Computed values

Q: What does r²SCAN+rVV10 give for the reaction SiH2(NEt2)2 → SiH2(NEt2)* + NEt2* (dissociative adsorption) on bare α-Al2O3(0001) (1.37 nm² cell)?
A: The ZPE(adsorbed pre-reaction complex) − ZPE(separated reactants) is 0.04 eV and the ZPE correction to the reaction energy, separated reactants to product is 0.01 eV.

Q: What does r2SCAN give for Al$_{3}$Nb [I4/mmm] (D022 structure, in shear on (110) along [1-11], other stresses relaxed)?
A: The τ$_{true}$(γ = 1.4%) is 1.46 GPa, the τ$_{true}$(γ = 3.5%) is 3.63 GPa, the τ$_{true}$(γ = 7%) is 7.12 GPa, the τ$_{true}$(γ = 10.5%) is 10.4 GPa, the τ$_{true}$(γ = 14%) is 13.2 GPa and the τ$_{true}$(γ = 17.5%) is 15.2 GPa.

Q: What does r2SCAN give for an iron interstitial defect (Fe$_{i}$) in CuAu-I AlAs$_{2}$Ga (an ordered alloy)?
A: The net atomic charge of Fe from Bader analysis, defect charge state +2 is 0.67 e, the net atomic charge of Fe from Bader analysis, defect charge state +1 is 0.40 e and the net atomic charge of Fe from Bader analysis, defect charge state 0 is 0.14 e.

Q: What does ωB97M-V//ωB97X-D3(BJ) give for the gas-phase dissociative ionization e⁻ + P(NEtMe)2(OH) → P(NEtMe)2⁺ + OH + 2 e⁻ (remark: not checked against measurements)?
A: The 0 K thermochemical threshold energy is 9.47 eV.

Task: estimate the r2SCAN result for La-doped polar orthorhombic ZrO$_{2}$ (Pca2₁) with La on 12.5% of cation sites and charge-compensating vacancies on 3.12% of O sites (clamped to the polar phase's (001) plane at -2% biaxial strain, in its own lowest orientation, one quasi-random Zr28La4O62 cell) (remark: not checked against measurements; the best-oriented polar phase is strongly distorted).
Answer: energy difference ΔE w.r.t. the monoclinic (m) film -28.3 meV per formula unit

Task: estimate the LAK on r²SCAN geometries result for InAlP2 (P-4m2) with Cd on 6.25% of the In sites (6.8×10²⁰ cm⁻³) (ordered alloy, periodic array of neutral dopants, at the undoped r2SCAN lattice, no spin-orbit coupling) (remark: not checked against measurements).
Answer: depth of the Fermi level below the VBM 0.183 eV and ε$_{c}$ − ε$_{F}$ 2.468 eV

Q: What does PBEsol on HSE06 geometries give for the sulfur-magnesium pair (SO–MgHf) in monoclinic HfO$_{2}$ [P2$_{1}$/c] (charge -1, spin 1/2, on the O site with 3 Hf at a mean 2.08 Å, about C1 symmetry, nucleus: O with 3 Hf at 2.08 to 2.14 Å, 3.0 Å from the atom with the most spin) (remark: this charge is never the stable one)?
A: The isotropic ¹⁷O HFCC is -5.83 MHz, the axial component of the ¹⁷O hyperfine tensor, (A∥ − A$_{iso}$)/2 is -4.54 MHz, the electric quadrupole interaction constant eQV_zz/h of O-17 is 1.45 MHz and the net spin within the atom's Voronoi cell is 0.034 electrons.

Q: What does HISS + one-dimensional multiphonon theory with HSE06 coupling give for a hydrogen interstitial defect (H$_{i}$) in zinc-blende TeZn (net spin 0 μB at charge +1 and 1 μB at charge 0) (remark: one charge is never the lowest (negative U); other routes probably dominate; such values missed their lab check badly, and real capture can be far faster)?
A: The hole capture cross-section σ$_{p}$ at 300 K via direct multiphonon emission, defect charge q = 0 before capture is 2.8e-24 cm².

Q: What does r²SCAN-D4//ωB97X-D3(BJ) give for the gas-phase Ta(CH$_{3}$)$_{3}$I$_{2}$ + Al(CH$_{3}$)$_{3}$ ligand-exchange product complex before dissociation into Ta(CH$_{3}$)$_{4}$I and Al(CH$_{3}$)$_{2}$I (singlet) (remark: not checked against measurements)?
A: The enthalpy at 298 K with respect to the infinitely separated reactants is -52.1 kJ/mol.

Task: estimate the r²SCAN molecular dynamics result for the recoil ejection of SiH from the surface of 4H SiC (0001) slab with one H on every top Si atom (kick 50° from the outward normal at a random open azimuth to the group SiH as a whole, which has 3 Si-C bonds to the surface and whose Si lies 1.49 Å below the highest atom, 0.98 nm² cell at 0 K, one trajectory after a recoil of 14.91 eV).
Answer: ΔE$_{pot}$(t = 105.82 fs) 11.85 eV, ΔE$_{pot}$(t = 150.53 fs) 11.66 eV and ΔE$_{pot}$(t = 213.66 fs) 11.93 eV

Task: estimate the HSE06 on r²SCAN geometries result for an O atom (bonded to 3 In and 1 Ga; 3.20 Å from the defect) at an O vacancy holding one H (charge +1; as H on metal; the missing O was bonded to 2 In and 1 Ga; nearest metals In at 1.9 Å, Ga at 2.0 Å, In at 2.5 Å, In at 3.4 Å and In at 3.4 Å) in amorphous In-Ga-O with In:Ga = 2:1 (remark: such values missed their lab check; a learned potential made the glass).
Answer: ¹⁷O quadrupole coupling C_Q (eQV_zz/h) 4.63 MHz

Q: What does r2SCAN give for a Ga dangling bond (backed by three N) with added OH near the interface of Si3N4 on the polar faces of GaN (0.6 Å into the GaN from interface 1, the Ga face, (0001), of GaN against Si3N4) (remark: one site in one model; the site was built around H, so may be tight; a lower structure may be missing; the passivant also bonds to other atoms; its depth differs with its charge; not checked against measurements)?
A: The passivation reaction energy (negative if exothermic) exchanging atoms with O$_{2}$ molecules and H$_{2}$ molecules at a Fermi level at mid-gap of GaN is -4.25 eV and the ΔE$_{pass}$ for H$_{2}$O → 1/2 H$_{2}$ passivation (exothermic < 0), E$_{F}$ at midgap of GaN is -1.77 eV.

Q: What does r²SCAN ΔSCF on r²SCAN+rVV10 geometries give for a Mn atom (in C5H5Mn; bonded to 5 C, and to 2 O of the surface) of the adsorbed product of the step O-H* + MnCp2 → O-Mn(C5H5)* + CpH on hydroxylated α-cristobalite SiO$_{2}$(101) (single silanols, 4.9 OH/nm²) (coverage 0.61 per nm²) (remark: its lab check passed, but had no case like this; its calibration, in a metal, may not carry over; the product may have lower forms; less sure, as electrons probably drifted into a level that the hole pulls down; about the mean of a spin-split line; less sure for a transition metal in a compound)?
A: The E$_{B}$(Mn 2p3/2) (adsorbate-free surface E$_{vac}$ = 0, calibrated to one experimental line) is 646.27 eV.

Task: estimate the r2SCAN result for an O vacancy near the interface of Hf$_{0.5}$Zr$_{0.5}$O$_{2}$/SiO$_{2}$ on Si(001) (4.6 Å into the amorphous Hf0.5Zr0.5O2 from interface 2, the first interface of SiO2 with Hf0.5Zr0.5O2, at a site bonded to 2 Hf + 1 Zr, Fermi level at the VBM of Si, against O2 molecules) (remark: one site in one model; not converged with the cell's size; a lower structure may be missing; not checked against measurements).
Answer: formation energy of the +2 charge state 4.32 eV

Task: estimate the HSE06 result for the vacancy-manganese pair (VN–MnGa) in wurtzite GaN (charge +3, spin 2, about Cs symmetry, nucleus: Ga with 4 N at 1.92 to 1.95 Å, 3.26 Å from the atom with the most spin, mean of 2 alike) (remark: the isotropic part lacks core polarization).
Answer: smallest-magnitude principal value of the ⁶⁹Ga hyperfine tensor 16.3 MHz, ⁶⁹Ga principal hyperfine coupling constant (second largest in magnitude) 16.8 MHz and ⁶⁹Ga principal hyperfine coupling constant (largest in magnitude) 20.6 MHz

Q: What does PBEsol on HSE06 geometries give for Tc on Ga's site in beta-Ga2O3 [C2/m] (charge +3, spin 1/2, on the Ga site with 4 O at a mean 1.84 Å, about Cs symmetry, nucleus: Ga with 4 O at 1.81 to 1.97 Å, 3.16 Å from the atom with the most spin, mean of 2 alike)?
A: The C$_{Q}$(⁶⁹Ga) is 52.2 MHz and the net spin within the atom's Voronoi cell is 0.008 electrons.

Q: What does r2SCAN give for an O atom (bonded to 2 In and 1 Zn; 3.23 Å from the defect) at an O vacancy with one H 2.5 Å away (charge -1; as H on metal; the missing O was bonded to 2 In and 1 Ga; the metals nearest to the vacant site are In at 1.4 Å, Ga at 1.6 Å, In at 2.2 Å, In at 3.2 Å and In at 3.5 Å) in amorphous multicomponent oxide with In, Ga and Zn cations in a mole ratio of 10:1:1 (remark: not checked against measurements; a learned potential made the glass; metals trap two of the electrons, and in HSE06 such forms are almost never as stable as charge +1; without the cell's charged background, about 0.2 eV higher per unit of positive charge; with the core hole its sign may differ)?
A: The O 1s binding energy shift without final-state effects, relative to the O average in the defect-free film is -0.20 eV and the defect-induced initial-state shift in the O 1s binding energy of the same atom is 0.05 eV.

Q: What does rev-vdW-DF2 give for the band of the Si-N stretch of NH bonded to Hf and Si (mixed with the twist of NH2 bonded to Hf and Si; one mode per cell) at the reacting site after the step N-H* + N-Hf(NH2)3* → (N)2Hf(NH2)2* + NH3 (earlier: HfCl4 binds at N-H and loses Cl as HCl, then NH3 replaces the grafted group's Cl with NH2, releasing HCl (three times)) on β-Si$_{3}$N$_{4}$(0001) covered with NH$_{2}$ (6.0 nm⁻²) and NH (6.0 nm⁻²) (1.5 nm² cell) (remark: not checked against measurements; the product may have lower forms)?
A: The IR band intensity per simulation cell (electric field along the surface normal) is 100 km/mol.

Task: estimate the r2SCAN result for magnesium diffusion by exchange with a vacancy in AlIr [Pm-3m] (on Al's site, paired with a vacancy of Al) (remark: not checked against measurements; the ideal crystal is unstable in this method).
Answer: vacancy–solute binding energy, positive for attraction -0.15 eV

Q: What does LDA give for Lu-doped polar orthorhombic HfO$_{2}$ (Pca2₁) with Lu on 6.25% of cation sites and charge-compensating vacancies on 1.56% of O sites ((111) film at -2% biaxial strain, one quasi-random Hf30Lu2O63 cell, lowest unconstrained path found for polarization reversal in 32 formula units) (remark: not checked against measurements)?
A: The ferroelectric switching barrier is 39.0 meV per formula unit.

Task: estimate the rev-vdW-DF2 result for Al(C$_{2}$H$_{5}$)$_{2}$(acac)/Al-terminated Ni$_{2}$Al$_{3}$(10-11) (acac: acetylacetonate).
Answer: zero-point energy change on adsorption (ΔZPE) -0.03 eV, Bader charge on the adsorbate (net) -1.82 e, adsorption-induced work function change at a coverage of one adsorbate per 1.93 nm² -0.17 eV and highest harmonic wavenumber of the adsorbate 3061 cm⁻¹

Task: estimate the LAK on r²SCAN geometries result for an O atom (bonded to 1 Ga and 2 Zn; 2.77 Å from the defect) at an O vacancy with one H 2.6 Å away (charge -1; as H on metal; the missing O was bonded to 2 In and 2 Zn; the metals nearest to the vacant site are In at 1.6 Å, In at 1.9 Å, Zn at 2.6 Å, Zn at 2.7 Å and Zn at 2.9 Å) in amorphous In-Ga-Zn oxide (In:Ga:Zn = 5:1:6) (remark: such values missed their lab check; a learned potential made the glass; it may ionize in a larger cell; metals trap two of the electrons, and in HSE06 such forms are almost never as stable as charge +1).
Answer: ¹⁷O quadrupole coupling C_Q (eQV_zz/h) 3.30 MHz

Task: estimate the PBE0-D3(BJ)/SMD//B3LYP-D4 with no outer waters result for the conversion of [Zr(OH)$_{2}$(H$_{2}$O)$_{6}$]²⁺ to [Zr(C$_{7}$H$_{4}$O$_{3}$)(H$_{2}$O)$_{6}$]²⁺ in water with uptake of one C$_{7}$H$_{6}$O$_{3}$ and loss of 2 H$_{2}$O (ligand, in any protonation state: salicylate) (remark: not checked against measurements, and ωB97M-V/SMD's mean absolute error on binding constants is 9.3 log units).
Answer: logarithm of the equilibrium constant (log_10 K) at 25 °C 4.7

Q: What does r2SCAN give for the bound Cl–vacancy pair, with the vacancy on the Ti site, in AlNTi$_{2}$ [P6$_{3}$/mmc] (Cl next to 3 Ti, one Al atom moved from its own site to a site of Ti)?
A: The partial charge on chlorine from Bader analysis is -0.96 e and the volume of the Cl atom's Bader basin is 19.8 Å3.

Q: What does PBEsol give for the band of the Ge-Si stretch of SiH2 bonded to C and Ge (one mode per cell) at the reacting site after the step SiH3CH3(g) → SiH2CH3* + H* (at two bonded surface atoms (bare Ge and bare Ge)) on Si(110) covered with hydrogen except at the reacting site (1.3 nm² cell) (remark: the product may have lower forms)?
A: The bond length averaged over the stretching bonds is 2.393 angstrom.

Q: What does HSE06 give for a Si atom (bonded to 2 O at 1.64 to 1.69 Å and 2 N at 1.69 to 1.77 Å; bonded to the added N; 1.7 Å into the amorphous Si4O5N2 from the interface) at an O vacancy with added NH (charge 0; 0.2 Å into the amorphous Si4O5N2 from the interface) in a stack of Si$_{4}$O$_{5}$N$_{2}$ on (001) silicon (remark: one small model of the interface)?
A: The q_Si (IAO, ground state) is 1.68 e.

Task: estimate the binary-encounter-Bethe (BEB) theory on G0W0 levels//ωB97X-D3(BJ) result for gaseous InCl2(hmds) (name: (bis(trimethylsilyl)amido)dichloroindium) (remark: not checked against measurements).
Answer: total ionisation cross section σ$_{ion}$ for 10 eV electrons 0.0932 Å², total ionisation cross section σ$_{ion}$ for 12 eV electrons 0.959 Å², total ionisation cross section σ$_{ion}$ for 15 eV electrons 5.09 Å², total ionisation cross section σ$_{ion}$ for 20 eV electrons 14.3 Å², total ionisation cross section σ$_{ion}$ for 30 eV electrons 26.8 Å² and total ionisation cross section σ$_{ion}$ for 50 eV electrons 36.5 Å²

Q: What does r2SCAN give for the nearest metal to an H on metal at interstitial H (charge -1) in amorphous multicomponent oxide with In, Ga and Zn cations in a mole ratio of 3:2:1 (remark: such values missed their lab check; a learned potential made the glass; some sites include a lasting rearrangement of the glass; most sites probably have a lower form)?
A: The magnitude of the strongest ⁷¹Ga NMR quadrupolar coupling C_Q among 9 such Ga sites is 29.9 MHz, the 1σ variability of the ⁷¹Ga QCC magnitude (C_Q) among 9 Ga sites is 5.8 MHz, the mean ⁷¹Ga quadrupolar coupling strength C_Q (magnitude) over 3 sites bonded to 3 O and 1 H is 20.4 MHz and the mean ⁷¹Ga quadrupolar coupling strength C_Q (magnitude) over 4 sites bonded to 4 O and 1 H is 19.7 MHz.

Q: What does BEEF-vdW on rev-vdW-DF2 geometries give for an ordered monolayer of the phosphonic acid C8H19O3P (R-PO(OH)2 → RPO3H* + ½ H2, R = octyl) on clean Pt(111) (5 molecules per nm², 1 per cell) (remark: not checked against measurements)?
A: The WF of the uncoated surface is 5.92 eV.

Q: What does a mean-field microkinetic model on rev-vdW-DF2 (worse than guessing on published processes) give for thermal ALD of ZrSi2 on Si-terminated ZrSi2(021) (axes c < a < b) from Zr(CH3)2Cp2, then Si2Cl6, then H2 (doses: 10 Pa for 2 s then 100 Pa for 10 s then 100 Pa for 10 s, with 5 s purges) (remark: this model missed its lab check; the model has no sink for the precursor's carbon, so any that stays limits growth; no growth of ZrSi2, with solid SiC favoured; that may be false, as this functional puts deposition too far uphill)?
A: The net growth per cycle (GPC) of Si at 300 °C is 0.00 atoms/nm², the net growth per cycle (GPC) of Zr at 300 °C is 0.00 atoms/nm², the net growth per cycle (GPC) of Si at 400 °C is 0.0094 atoms/nm² and the net growth per cycle (GPC) of Zr at 400 °C is 0.00 atoms/nm².

Q: What does PBEsol on HSE06 geometries give for Pt on In's site in zinc-blende InP [F-43m] (charge +1, spin 1, about Cs symmetry, nucleus: Pt with 4 P at 2.32 to 2.36 Å, part of the defect and with the most spin) (remark: transition-metal guests' couplings missed their lab check; the ground state is unsure; much of the isotropic part may be the PAW potential's error; the orbital term is left out, and may be large)?
A: The isotropic ¹⁹⁵Pt hyperfine coupling constant A$_{iso}$ is -257 MHz.

Q: What does LC-ωPBE-D3(BJ)/SMD//B3LYP-D4 give for the Si–Si bond-breaking reaction between HF and the silicon model molecule SiH$_{3}$-SiH$_{3}$ in H2O solution (6 further explicit waters, etchant at 1 mol/L, associative path) (remark: this method missed its lab check; the change with temperature is unreliable)?
A: The common logarithm of the transition-state theory (TST) rate per bond per second in 1 molar etchant at 80 °C is -4.7.